{"compound": "Ni3Cu (110)", "space_group": "Pm-3m", "method": "r2SCAN", "surface energy γ [J/m2]": 2.33}
{"compound": "Sc4Zr5S9 (10-10)", "space_group": "P-6m2", "method": "r2SCAN+rVV10", "surface energy γ [J/m2]": 1.50}
{"compound": "CsBa2Au2Bi (01-12)", "space_group": "P-3m1", "method": "r2SCAN+rVV10", "surface energy γ [J/m2]": 0.43}
{"compound": "gallium selenide (GaSe)", "space_group": "P21/c", "system": "(10-2) facet", "method": "r2SCAN+rVV10", "surface energy γ [J/m2]": 0.46}
{"compound": "NaSrNbVO6 (110)", "space_group": "Fdd2", "method": "PBEsol", "surface energy γ [J/m2]": 0.96}
{"compound": "Cr4TcMn5H10", "space_group": "P4/m", "system": "(210) surface", "method": "r2SCAN", "surface energy γ [J/m2]": 1.45}
{"compound": "NbMn2C2 (01-15)", "space_group": "R-3m", "method": "r2SCAN", "surface energy γ [J/m2]": 1.68}
{"compound": "LiLa3HfTiO9 (010)", "space_group": "Pc", "method": "r2SCAN", "surface energy γ [J/m2]": 1.05}